First-principles data

vdW-DF-C09 run on WMoO6 (P4mm), Nb substituting for W, 1 in 4 (remark: doubtful: it includes the strain energy of another functional's geometry) finished: substitution energy = -0.1 eV
DFT-r2SCAN run on Ni3Cu3Sb2 (P-4m2), Ge substituting for Sb (next to 8 Cu and 4 Ni), 1 in 8 (remark: doubtful: it includes the strain energy of another functional's geometry) finished: substitution energy = -0.3 eV
BLYP+D3(BJ) run on ordered CdSe0.75Te0.25 (P3m1, no. 156), Al atom occupying a Cd lattice site (site 2 of 4), substituted fraction x = 1/16 (remark: doubtful: it includes the strain energy of another functional's geometry) finished: substitution energy = 0.0 eV
WC run on YLuTa2O8 (P2, no. 3), Ti atom occupying a Ta lattice site (site 2 of 2), substituted fraction x = 1/4 finished: substitution energy = 2.1 eV
DFT-r2SCAN run on ordered Ta0.5Nb0.5C (R-3m, no. 166), vanadium atom occupying a Nb lattice site, substituted fraction x = 1/7 finished: substitution energy = 0.5 eV
DFT-r2SCAN run on LaAu (Cmcm, no. 63), K atom occupying a La lattice site, substituted fraction x = 1/12 finished: substitution energy = 1.6 eV
DFT-PBEsol run on Mg2Cd4Se3Te3 (P3m1, no. 156), Ga atom occupying a Cd lattice site (site 2 of 4), substituted fraction x = 1/12 finished: substitution energy = 0.8 eV
DFT-r2SCAN run on Ge3N4 (I-43d), Si substituting for N, 1 in 16 (remark: doubtful: it includes the strain energy of another functional's geometry) finished: substitution energy = 3.7 eV
DFT (LDA) run on face-centered cubic Au, substitutional Cu, substituted fraction x = 1/27 finished: substitution energy = 0.0 eV
DFT-PBEsol run on CoNiSi4 (P4/nmm, no. 129), Ge atom occupying a Si lattice site (next to 2 Co, 2 Ni and 6 Si), substituted fraction x = 1/32 finished: substitution energy = 0.7 eV
DFT-r2SCAN run on WCrAl10 (P312, no. 149), Zn atom occupying an Al lattice site (site 2 of 5), substituted fraction x = 1/30 finished: substitution energy = 0.6 eV
PET-OMat-S (machine-learned potential) run on PtPd2 (P-3m1, no. 164), Ru atom occupying a Pd lattice site (next to 12 Pd), substituted fraction x = 1/16 finished: substitution energy = 0.5 eV